First-principles data

Within HSE06, CaCdOSe [P63mc] is found to have an electron effective mass of 0.23 m₀.